Crystal; Symmetry; System; Method; Remark; Result
ErAgTe2 (erbium silver telluride); P-421m; (001) surface, 9.4 Å film; PBEsol+U; -; electron affinity 4.98 eV
GaAl3N3As; Pm; -; GGA-PBEsol; -; mean atomic volume 13.2 Å³ per atom
HfSnSe4; P-3m1; Ga substituting for Hf, 1 in 4; rev-vdW-DF2; -; "lattice constant a 3.811 angstrom; cell parameter along the c axis 12.01 angstrom; average of the 6 shortest interatomic distances from the doping site 2.662 angstrom; relative change in mean atomic volume -2.024 %"
Cs2AgCl7 (cesium silver chloride); I4/mmm; (010) surface, 11.3 Å film; r²SCAN; -; surface energy σ 0.12 J m-2
Ag2ZnSnS4; I-42m; Au substituting for Ag, 1 in 8; r²SCAN; -; "lattice constant a 5.481 angstrom; cell parameter along the c axis 12.20 angstrom; average of the 4 shortest interatomic distances from the doping site 2.674 angstrom; relative change in mean atomic volume 0.048 %"
Y2Ir3CoGa4; P-4m2; neutral Ir vacancy (4-fold site), 30-atom cell; GGA-PBEsol; -; density of states within about 0.4 eV of the Fermi energy 0.610 states/eV per atom
Rb2CdF2Cl2; I4/mmm; (100) surface, 9.1 Å film; r2SCAN+D3(BJ)-ATM; -; surface energy σ 0.37 J m-2
intermetallic TaV5Rh2; P-4m2; -; HISS; -; density of states within about 0.4 eV of the Fermi energy 0.459 states/eV per atom
intermetallic Mg6Sn5Bi(001) slab; Immm; 21.7 Å film; LDA; -; density of states within about 0.2 eV of the Fermi energy 0.464 states/eV per atom
stannite Cu2HgGeS4; I-42m; V substituting for Hg, 1 in 5; GGA-PBEsol; -; computed energy gap between occupied and unoccupied states 0.000 eV
Pb2SeTe; R3m; Sb substituting for Se, 1 in 7; revM11; -; maximum local spin moment 0.154 μ_B
La3PdSn3Ge2 (lanthanum palladium tin germanide); P31m; neutral Sn-site vacancy, 27-atom cell, from the pure elements; GGA-PBEsol; -; formation energy E_f 1.16 eV
Sr4Au4BiSb; P4/m; -; optB88-vdW; -; density of states within about 0.4 eV of the Fermi energy 0.508 states/eV per atom
RbScGaF7; Amm2; -; GGA-PBEsol; -; "average electronic part of the relative permittivity 2.483; long-wavelength refractive index n∞ averaged over polarisation directions 1.576"
ZrNbNiP (zirconium niobium nickel phosphide); P21/m; (010) surface, 7.1 Å film; HISS; -; computed bandgap energy 0.00 eV
AlB2P2As(100) slab; I-4m2; 3.4 Å film; GGA-PBEsol; -; surface energy σ 0.85 J m-2
LaIrAl3; I4mm; (100) surface, 6.4 Å film; r²SCAN; -; "average nearest-neighbor distance ⟨dNN⟩ 2.599 angstrom; extent of the slab's atomic coordinates along the surface normal 4.519 angstrom; shortest interatomic distance 2.414 angstrom"
CsBiSTe; R3m; neutral Cs vacancy, 28-atom cell, from the pure elements; GGA-PBEsol; -; formation energy E_f 2.87 eV
Hf2ZrSn2Se10 (hafnium zirconium tin selenide); P-3m1; neutral Se-on-Sn antisite defect, 45-atom cell, from the pure elements; PET-OMat-S+D3(BJ) (machine-learned potential); -; formation energy E_f 1.57 eV
intermetallic TiMnRuSn; F-43m; -; GGA-PBEsol; -; "elastic modulus C12 155.2 GPa; elastic modulus C44 113.1 GPa; maximum local spin moment 1.111 μ_B; Poisson's ratio from the Hill-averaged bulk and shear moduli 0.298; polycrystalline longitudinal sound velocity 6.014 km/s; transverse elastic wave velocity in the polycrystal 3.229 km/s"
intermetallic ScHfIr2; P4/mmm; substitutional Ag on the Ir site, 1 in 16; r2SCAN+rVV10; -; substitution energy 1.83 eV
PuPd2Si2 (plutonium palladium silicide); I4/mmm; (100) surface, 4.0 Å film; TASK; not the ground state; net magnetization 1.13 μ_B/atom
Fe2Ge3; P-4c2; neutral Fe vacancy (site 2 of 3), 40-atom cell, Ge-rich; HSE; doubtful: it includes the strain energy of another functional's geometry; formation energy E_f 1.88 eV
SiAsS; -; isolated sheet; GGA-PBEsol; -; electron affinity 3.76 eV